- substitutional Mo on Si sites at the (110) twin boundary of MnP-type NiSi, substitutional at the most open Si site, one solute per 0.68 nm²: DFT-r2SCAN (remark: not checked against measurements) segregation energy relative to a substitutional site in bulk NiSi (negative = favorable segregation) -0.29 eV